DFT results

* alpha-germanium selenide, N at an interstitial site (N_{i}): DD-RSH-CAM distance from the N atom to its nearest neighbour, Ge (charge +1) 1.86 Å, distance from the N atom to its nearest neighbour, Se (charge -1) 1.87 Å, distance from the N atom to its nearest neighbour, Ge (charge -3) 1.85 Å